{"compound": "amorphous-phase InGaZnO4", "system": "Zn atom (bonded to 4 O; 3.80 Å from the defect) at interstitial H (charge -1; as a hydroxyl; nearest metals In at 2.5 Å, In at 2.5 Å, In at 2.6 Å, Zn at 2.9 Å and Ga at 3.1 Å)", "method": "r²SCAN", "remark": "not checked against measurements; a learned potential made the glass; metals trap two of the electrons, and in HSE06 such forms are almost never as stable as charge +1; includes a lasting rearrangement of the glass; without the cell's charged background, about 0.2 eV higher per unit of positive charge; with the core hole its sign may differ", "ΔEB(Zn 1s, initial state) with respect to the pristine-film Zn average [eV]": -0.07, "Zn 1s binding energy shift in the initial-state approximation, relative to the same atom without the defect [eV]": -0.03}